First-principles data

Q: What does r2SCAN, with independent particles give for tetragonal terbium scandium germanide (TbScGe) in I4/mmm, tetragonal?
A: The extinction coefficient k of the film at 365 nm is 1.91 and the Re(ñ) of the film at 365 nm is 2.35.